r2SCAN+rVV10 predicts that Bi2InSe4Cl (space group C2/m) has a distance between the nearest indium and selenium atoms of 2.69 Å, a distance between the nearest bismuth and selenium atoms of 2.81 Å and a distance between the nearest bismuth and chlorine atoms of 3.20 Å.